Computed values

CsIrGe in Cmcm, ion: Cs, by: vacancy, directions: 1; a learned potential (on structures that it relaxed and DFT didn't); MLIP energy barrier for cesium migration via the vacancy mechanism: 0.39 eV